crystal, space group, theory, crystallographic density Dx [g/cm^3], average distance from each atom to its closest neighbor [Å], unit cell dimension a [Å], cell length b [Å], c [Å], "⟨dNN⟩ (In site, 4-fold coordination) [Å]"
In2S2Se, Imm2, r²SCAN, 4.459, 2.516, 3.980, 12.35, 5.649, 2.519